DFT results

2H-aluminium nitride, Tc-on-Al substitution (Tc_Al), charge 0, atom: N with 3 Al at 1.87 to 1.88 Å and 1 Tc at 1.99 Å, 2.0 Å from the defect
functional: r²SCAN
ground-state partial charge on nitrogen from Bader analysis: -2.08 e
shift in the QTAIM atomic charge of N from its value in the defect-free crystal: 0.32 e

c-boron nitride, N monovacancy paired with a C-on-N substitution (V_N–C_N), charge +2, atom: N with 4 B at 1.47 to 1.64 Å, 2.5 Å from the defect
functional: r²SCAN
ground-state partial charge on nitrogen from Bader analysis: -2.19 e
shift in the QTAIM atomic charge of N from its value in the defect-free crystal: 0.00 e